A defect pair of S replacing O and B replacing Si (S_O–B_Si) in low quartz (SiO2) (charge -1, atom: S with 1 B at 2.02 Å and 1 Si at 2.04 Å, part of the defect) was studied in r2SCAN, where its ground-state q_Bader(S) equals -1.31 e.